Simulation summary

Within r2SCAN, the (10-10) surface plane of InMg2Sc3 (space group P-3m1) (outermost layer ScMg, subsurface ScIn) is found to have a Δz of surface Mg (positive away from the slab center) of 0.00 Å and a Δz of surface Sc (positive away from the slab center) of -0.21 Å.
The (011) surface plane of Hg2Sr (space group Imma) (outermost layer Hg, subsurface Sr) was studied in r2SCAN, where its Δz of surface Hg (positive away from the slab center) equals -0.15 Å.
The (001) surface plane of FeBiO (space group P2/c) (outermost layer O, subsurface Fe) was studied in r2SCAN+rVV10, where its Δz of surface O (positive away from the slab center) equals -0.35 Å.
Within r2SCAN, the (001) surface plane of NiCuF5 (space group P-1) (outermost layer a half layer of NiF, subsurface F) is found to have a Δz of surface F (positive away from the slab center) of 0.26 Å and a Δz of surface Ni (positive away from the slab center) of -0.20 Å.
The (001) surface plane of InCo2Tb (space group Pmma) (outermost layer In, subsurface Tb) was studied in r2SCAN, where its Δz of surface In (positive away from the slab center) equals -0.06 Å.
The (110) surface of RbNa7Co2O6 (space group C2/m) (ending in half a plane of Rb over Na) was studied in r2SCAN+U, where its Δz of surface Rb (positive away from the slab center) equals -0.45 Å.
The (110) surface plane of IrMnTiGe (space group F-43m) (outermost layer IrMnTiGe, subsurface IrMnTiGe) was studied in r2SCAN, where its Δz of surface Ti (positive away from the slab center) equals 0.03 Å, its Δz of surface Mn (positive away from the slab center) equals -0.13 Å, its Δz of surface Ir (positive away from the slab center) equals -0.10 Å and its Δz of surface Ge (positive away from the slab center) equals 0.13 Å.
Within r2SCAN+rVV10, the (001) surface plane of IO2F (iodyl fluoride) (space group P2_12_12_1) (outermost layer O, subsurface F) is found to have a Δz of surface O (positive away from the slab center) of 0.09 Å.
Within r2SCAN, the (101) surface of alpha-ZnP2 (space group P43212) (ending in ZnP over P) is found to have a Δz of surface Zn (positive away from the slab center) of -0.63 Å and a Δz of surface P (positive away from the slab center) of 0.01 Å.
Within r2SCAN, the (0001) surface plane of Al2CaGe2 (space group P-3m1) (outermost layer a half layer of Ca, subsurface Ge) is found to have a Δz of surface Ca (positive away from the slab center) of -0.43 Å.
Within r2SCAN, the (10-10) surface plane of AlTa3C2 MAX phase (outermost layer a half layer of TaAl, subsurface TaC) is found to have a Δz of surface Ta (positive away from the slab center) of -0.22 Å and a Δz of surface Al (positive away from the slab center) of -0.23 Å.
Within r2SCAN, the (111) surface plane of InF2 (space group C2/c) (outermost layer F, subsurface F) is found to have a Δz of surface F (positive away from the slab center) of -0.04 Å.
Within r2SCAN, the (112) surface plane of Al2Au2Sm (space group P4/nmm) (outermost layer AuAl, subsurface Sm2Au2Al2) is found to have a Δz of surface Al (positive away from the slab center) of -0.03 Å and a Δz of surface Au (positive away from the slab center) of -0.34 Å.
Within r2SCAN+rVV10, the (001) surface of C13H14Cl2N2Zn (space group P21/m) (ending in 2 H over 2 H and H2Cl) is found to have a Δz of surface H (positive away from the slab center) of 0.19 Å.
The (110) surface plane of Ti3O3N2 (space group Cmcm) (outermost layer 2 N, subsurface O) was studied in r2SCAN, where its Δz of surface N (positive away from the slab center) equals -0.03 Å.
Within r2SCAN+U, the (001) surface plane of AlMnF5 (space group Cmcm) (outermost layer a half layer of Mn, subsurface 2 F) is found to have a Δz of surface Mn (positive away from the slab center) of -1.48 Å.
Within r2SCAN+rVV10, the (001) surface of C8H40N4O16P4 (space group P21/c) (ending in H (out of HO) over H, C (out of CH2O), 2 H, H (out of HN), half a plane of C, N (out of HN), 2 H, H2O (out of CH2O), O, O (out of HO) and O) is found to have a Δz of surface H (positive away from the slab center) of -0.02 Å.
The (10-11) surface plane of Ge2TeSe (space group R-3m) (outermost layer a half layer of Se, subsurface Ge) was studied in r2SCAN, where its Δz of surface Se (positive away from the slab center) equals -0.01 Å.
The (001) surface plane of Al2SeO6 (space group Pnnm) (outermost layer a half layer of SeO2, subsurface 2 O) was studied in r2SCAN, where its Δz of surface Se (positive away from the slab center) equals -0.11 Å and its Δz of surface O (positive away from the slab center) equals 0.57 Å.
The (001) surface plane of SnGa4O8 (space group C2/m) (outermost layer O, subsurface Ga) was studied in r2SCAN, where its Δz of surface O (positive away from the slab center) equals -0.09 Å.
Within r2SCAN+rVV10, the (0001) surface plane of AgBaP (space group P6_3/mmc) (outermost layer a half layer of Ba, subsurface AgP) (remark: The ionisation energy lies outside the usual range, so it may be wrong) is found to have a Δz of surface Ba (positive away from the slab center) of -0.36 Å.
The (010) surface of Tl4Nb2S11 (space group P-1) (ending in S over Tl, S, S, S, Nb and S) was studied in r2SCAN+rVV10, where its Δz of surface S (positive away from the slab center) equals -0.01 Å.
The (100) surface of CsSb2F7 (space group C2/c) (ending in half a plane of Cs over F) was studied in r2SCAN, where its Δz of surface Cs (positive away from the slab center) equals -0.42 Å.
Within r2SCAN, the (100) surface plane of ZnGeN2 (zinc germanium nitride) (space group P2_1/c) (outermost layer Zn, subsurface N) is found to have a Δz of surface Zn (positive away from the slab center) of -0.31 Å.